First-principles data

Within HSE06+D3(BJ), C2H6Cl5TaTe (Cmc21, no. 36) is found to have a theoretical E_gap of 2.73 eV.
Within DFT-HSE06, Zr6AlCrO2 (Amm2) (at 2 GPa) is found to have a theoretical E_gap of 0.00 eV.